monoclinic Sc2Ga3Al3N8 (Pm), neutral Al antisite on the Ga site (site 1 of 3), 32-atom supercell, referenced to the pure elements
functional: PET-OMat-S (machine-learned potential)
formation enthalpy: -1.77 eV

rhombohedral potassium lanthanum sulfide (R-3m), (11-20) face, t_film = 8.5 Å
functional: HSE12s
electron affinity χ: 1.66 eV

monoclinic VMo2 (C2/m), (001) face, t_film = 17.4 Å
functional: DFT-PBEsol
work function Φ: 4.66 eV

cubic ordered TaW0.5Mo0.5 (Fm-3m), vanadium dopant on a Mo site, site fraction 1/8
functional: DFT (r2SCAN)
substitutional energy: 0.36 eV

monoclinic Ag2SiTe3 (P21/c)
functional: PET-OMAD-S (machine-learned potential)
V/N: 27.7 Å³/atom

monoclinic BiSb3S6 (P21/m)
functional: DFT (r2SCAN)
mh* (harmonic average over directions): 1.334 mₑ

Si4Ge3Sn (C2), Sb substituting for Sn, 1 in 6
functional: DFT-PBEsol
remark: doubtful
substitutional energy: 0.34 eV

Sc3Pt2 (P-3m1), (10-10) surface, 3.9 Å film
functional: SCAN+rVV10
work function Φ: 3.56 eV

V2MoSi (P42/mmc)
functional: DFT-PBEsol
bulk modulus B: 230 GPa

monoclinic Hf4S (P2/c), (001) face, t_film = 5.7 Å
functional: DFT-PBEsol
surface energy: 1.97 J m⁻²

orthorhombic Co4CN (Fdd2)
functional: PET-OMat-S (machine-learned potential)
shear modulus (VRH average): 102.1 GPa
Hill-averaged Young's modulus: 268.8 GPa
maximum zone-centre vibrational frequency of the computational cell: 722.9 1/cm
mixing enthalpy with respect to Pnnm Co2N and Pnnm Co2C: -8.403 meV/atom
Poisson's ratio (Voigt–Reuss–Hill average): 0.317
longitudinal sound velocity vl (polycrystalline): 6.931 km/s

monoclinic SrCaMg5Ag (Pm)
functional: PET-OMat-S (machine-learned potential)
θD from elastic constants: 236.7 K

monoclinic Sr2Sn3O8 (C2/m), (110) face, t_film = 16.7 Å
functional: HISS
computed smallest direct gap: 4.524 eV

monoclinic Sn2Ge3S2Se3 (Cm), (010) face, t_film = 4.0 Å
functional: DFT-PBEsol
surface energy: 0.23 J m⁻²

baddeleyite (zirconia), Ge dopant on an O site (3-fold site), site fraction 1/16
functional: hybrid DFT (HSE06)
substitutional energy: 9.94 eV

hexagonal gallium telluride (P63/mmc), Cd dopant on a Te site, site fraction 1/16
functional: rVV10
density of states within about 0.4 eV of the Fermi energy: 0.137 states/eV per atom